[SevenNet-0 (machine-learned potential)] V2MoFe (Fm-3m): lowest optical phonon at the zone centre (negative if imaginary) = 50.91 cm⁻¹
[HSE06+D3(BJ)] monoclinic Hf3S5Se (Cm, no. 8): lowest optical phonon at the zone centre (negative if imaginary) = 54.21 cm⁻¹
[vdW-DF] hexagonal RbCdP (P63/mmc, no. 194): lowest optical phonon at the zone centre (negative if imaginary) = 48.67 cm⁻¹
[r2SCAN] TiSiC2 (P-4m2), at 10 GPa: lowest optical phonon at the zone centre (negative if imaginary) = 271.6 cm⁻¹, mean lattice thermal conductivity at 300 K = 101.5 W/(m K), lattice thermal conductivity across the c axis at 300 K = 123.3 W/(m K), mean lattice thermal conductivity at 300 K with a single isotope of each element = 111.8 W/(m K)
[r2SCAN] rhombohedral MgCdZnS3 (R3m, no. 160), [11-20] axis strained uniaxially by +1%: lowest optical phonon at the zone centre (negative if imaginary) = 44.88 cm⁻¹, mean electronic relative permittivity = 4.816, long-wavelength refractive index (mean over directions) = 2.195
[PBEsol] orthorhombic CsBi2F7 (Cmmm, no. 65), [001] axis strained uniaxially by +0.75%: lowest optical phonon at the zone centre (negative if imaginary) = -38.26 cm⁻¹
[PBEsol] tetragonal AgGa2SbSe2 (I-4m2, no. 119): lowest optical phonon at the zone centre (negative if imaginary) = 34.32 cm⁻¹, mean lattice thermal conductivity at 300 K = 2.264 W/(m K), lattice thermal conductivity across the c axis at 300 K = 2.774 W/(m K), mean lattice thermal conductivity at 300 K with a single isotope of each element = 2.281 W/(m K)
[PBEsol] AgCuAl2 (R3m): lowest optical phonon at the zone centre (negative if imaginary) = 68.65 cm⁻¹, resistivity from phonons at 300 K (in the basal plane) = 10.30 μΩ cm, resistivity from phonons at 300 K (along c) = 9.628 μΩ cm, electron-phonon coupling constant λ = 0.455, electrons' mean free path at 300 K = 10.50 nm
[optB88-vdW] tetragonal Cu2ZnHfS4 (I-42m, no. 121): lowest optical phonon at the zone centre (negative if imaginary) = 48.54 cm⁻¹
[r2SCAN] La4NiPt3Si4 (C2), at 1 GPa: lowest optical phonon at the zone centre (negative if imaginary) = 66.17 cm⁻¹
[r2SCAN] tetragonal Pb2CGe (P-4m2, no. 115): lowest optical phonon at the zone centre (negative if imaginary) = 25.69 cm⁻¹
[r2SCAN] trigonal Al3N2As (P3m1, no. 156): lowest optical phonon at the zone centre (negative if imaginary) = 55.58 cm⁻¹
[r2SCAN] MoCu4Al3 (P4/mmm): lowest optical phonon at the zone centre (negative if imaginary) = 115.5 cm⁻¹
[PET-MAD-S 1.6 (machine-learned potential)] tetragonal Hf8Rh2AgAu (I4/mmm, no. 139), under biaxial strain of -1% in the (110) plane: lowest optical phonon at the zone centre (negative if imaginary) = 48.35 cm⁻¹
[PET-OMat-S (machine-learned potential)] RuPt3Ni2 (P3m1), on the lattice of RuCo3Ni2: lowest optical phonon at the zone centre (negative if imaginary) = 60.25 cm⁻¹
[PET-OMat-S (machine-learned potential)] KNa2CdH5 (Immm): lowest optical phonon at the zone centre (negative if imaginary) = 70.19 cm⁻¹